DFT results

Within PBE0-D3(BJ)/SMD//B3LYP-D4, water attack on cluster-modeled SiGe (Ge(OH)F2-SiH3) with Ge-Si bond rupture in aqueous solution (3 further explicit waters, in pure water, an alternative to the lowest path found, associative path) (remark: this method missed its lab check; rough, as a constrained structure stands in for a saddle; ωB97M-V's barriers for Ge and SiGe are far above those from measured etch rates) is found to have a largest free energy barrier at 25 °C measured from the reactants or any preceding minimum of 185.7 kJ/mol.
the Ti-O bond cleavage of the Ti silicate cluster model TiF3-OSi(OH)3 by acid hydrolysis with H3O⁺ in water (3 further explicit waters, etchant at 1 mol/L, hydrolysis) was studied in PBE0-D3(BJ)/SMD//B3LYP-D4 (remark: this method missed its lab check; the metal has fewer neighbors than in many solids, so may react far more easily than its film; the metal may hold too few waters; ωB97M-V's barriers on metals are below measured ones; forms with a further bridge, which can be much lower, were left out), where its largest free energy barrier at 25 °C measured from the reactants or any preceding minimum equals 48.1 kJ/mol and its log10(k_Eyring/s⁻¹) per bond at 25 °C with 1 mol/L etchant equals 4.4.
the aqueous oxidation of the Si-Sn bond of Si(OH)3-SnH3 (a cluster model of SiGeSn) by peracetic acid (3 further explicit waters, etchant at 1 mol/L, an alternative to the lowest path found, one-step oxidation) was studied in PBE0-D3(BJ)/SMD//B3LYP-D4 (remark: this method missed its lab check), where its largest free energy barrier at 25 °C measured from the reactants or any preceding minimum equals 73.5 kJ/mol.
Within r2SCAN-D4/SMD//B3LYP-D4, the aqueous cleavage of the Ge-Ge bond of Ge(GeH3)(OH)2-GeH3 (a cluster model of germanium) by HF (6 further explicit waters, etchant at 1 mol/L, an alternative to the lowest path found, direct path with no adduct) (remark: this method missed its lab check; ωB97M-V's barriers for Ge and SiGe are far above those from measured etch rates) is found to have a largest free energy barrier at 25 °C measured from the reactants or any preceding minimum of 121.0 kJ/mol.
NH3-mediated hydrolytic cleavage of the Ge–H bond of GeH3-H in water (3 further explicit waters, etchant at 1 mol/L, direct path with no adduct) was studied in ωB97M-V/C-PCM//B3LYP-D4 (remark: this method missed its lab check; ωB97M-V's barriers for Ge and SiGe are far above those from measured etch rates), where its largest free energy barrier at 25 °C measured from the reactants or any preceding minimum equals 153.0 kJ/mol and its log10(k_Eyring/s⁻¹) per bond at 25 °C with 1 mol/L etchant equals -14.0.
Si-O scission of Si(CH2OH)(OH)2-OSiH3 by OH⁻ in water, modelling a low-k film or a silane-derived monolayer (3 further explicit waters, etchant at 1 mol/L, associative path) was studied in PBE0-D3(BJ)/SMD//B3LYP-D4 (remark: this method missed its lab check), where its largest free energy barrier at 25 °C measured from the reactants or any preceding minimum equals 52.7 kJ/mol and its log10(k_Eyring/s⁻¹) per bond at 25 °C with 1 mol/L etchant equals 3.6.
Within r2SCAN-D4/SMD//B3LYP-D4, the aqueous oxidation of the Si-P bond of SiH2(OH)-PH2 (a cluster model of phosphorus-doped silicon) by H2O2 with NH3 (3 further explicit waters, etchant at 1 mol/L, its parts already together, multistep oxidation) (remark: this method missed its lab check) is found to have a largest free energy barrier at 25 °C measured from the reactants or any preceding minimum of 43.6 kJ/mol and a base-10 logarithm of the per-bond Eyring rate in s⁻¹ at 25 °C and a pre-associated etchant concentration of 1 mol L⁻¹ of 5.2.
Within LC-ωPBE-D3(BJ)/SMD//B3LYP-D4, the aqueous reaction SiF3-N(SiH3)2 + OH⁻ (Si–N scission, SiN_x cluster model) (6 further explicit waters, etchant at 1 mol/L, associative path) (remark: this method missed its lab check; ωB97M-V's Si-N barriers are far below those from measured etch rates) is found to have a largest free energy barrier at 25 °C measured from the reactants or any preceding minimum of 69.0 kJ/mol and a log10(k_Eyring/s⁻¹) per bond at 25 °C with 1 mol/L etchant of 0.7.
Within LC-ωPBE-D3(BJ)/SMD//B3LYP-D4, silicon oxidation by aqueous H2O2 in the cluster approximation (Si-Si bond of SiF3-SiH2F) (3 further explicit waters, etchant at 1 mol/L, multistep oxidation) (remark: this method missed its lab check) is found to have a largest free energy barrier at 25 °C measured from the reactants or any preceding minimum of 59.5 kJ/mol and a log10(k_Eyring/s⁻¹) per bond at 25 °C with 1 mol/L etchant of 2.4.
the aqueous cleavage of the Si-H bond of SiH-H on an edge of a ten-atom cage cut from silicon and capped with H, as on a (100) face (a cluster model of silicon) by OH⁻ with N(CH3)4⁺ (3 further explicit waters, etchant at 1 mol/L, its parts already together, an alternative to the lowest path found, associative path) was studied in PBE0-D3(BJ)/SMD//B3LYP-D4 (remark: this method missed its lab check), where its largest free energy barrier at 25 °C measured from the reactants or any preceding minimum equals 53.4 kJ/mol.
Within r2SCAN-D4/SMD//B3LYP-D4, hydrolytic cleavage of the Si-C linkage of Si(OH)3-C6H5 by H3O⁺(aq) (cluster model, low-k film as deposited or plasma-treated) (3 further explicit waters, etchant at 1 mol/L, direct path with no adduct) (remark: this method missed its lab check; probably too high, as the hydronium must stay beside the bond) is found to have a largest free energy barrier at 25 °C measured from the reactants or any preceding minimum of 107.6 kJ/mol and a log10(k_Eyring/s⁻¹) per bond at 25 °C with 1 mol/L etchant of -6.0.
the aqueous cleavage of the Si-N bond of Si(OPO(OH)2)(OH)2-NHSiH3 (a cluster model of nitride in phosphoric acid) by HF with H3PO4 (3 further explicit waters, etchant at 1 mol/L, its parts already together, associative path) was studied in ωB97M-V/SMD//B3LYP-D4 (remark: this method missed its lab check; ωB97M-V's Si-N barriers are far below those from measured etch rates), where its free energy of activation ΔG_act (25 °C, max. rise from reactants or any prior minimum, even off-path) equals 63.7 kJ/mol and its base-10 logarithm of the per-bond Eyring rate in s⁻¹ at 25 °C and a pre-associated etchant concentration of 1 mol L⁻¹ equals 1.6.